First-principles data

[LC-ωPBE-D3(BJ)/SMD//B3LYP-D4] Si-N bond-breaking reaction in wet etching of silicon nitride by aqueous F⁻ (cluster model Si(OH)3-NH2), with 2 extra explicit water molecules and 1 M etchant, via an associative route (remark: this method missed its lab check; in ωB97M-V/SMD it lies below a neighboring minimum, so is no barrier from that side): relative Gibbs energy of the third transition state (hydrogen transfer, 25 °C, separated reactants = 0) = 22.5 kJ mol⁻¹
[rev-vdW-DF2] surface reaction BHCl2_ads → BHCl_ads + Cl_ads on single-crystal W(110) (remark: not checked against measurements): energy of reaction with all species adsorbed separately = -0.88 eV
[ωB97M-V/C-PCM//B3LYP-D4] HF-induced Si–O bond rupture in the HSQ model compound SiH(OH)2–OSiH3 in aqueous media, with 3 extra explicit water molecules and 1 M etchant, via an associative route (remark: this method missed its lab check; the change with temperature is unreliable): base-10 logarithm of the per-bond Eyring rate in s⁻¹ at 80 °C and an etchant concentration of 1 mol L⁻¹ = 2.5
[r²SCAN+rVV10 with PBEsol's Born charges and ε∞] rutile TiO2 with 1 Hf for Ti in 8 formula units, (110) film clamped to the lattice of MoO2, space group Cm, the ideal rutile cell's axes a ≤ b, single domain at 0 K and fixed strain (remark: this method missed its lab check; for one orientation of the dopants; the cell is polar, so this may be a frozen ferroelectric's response; undoped rutile TiO2 comes out much too soft): cross-plane relative permittivity εr from the D–E chord between ±1 MV/cm = 71.6, electric-field-induced polarisation normal to the film plane at 1 MV/cm = 6.25 μC cm⁻², capacitive energy density at 1 MV/cm (E ⊥ film plane) = 3.08 J/cm³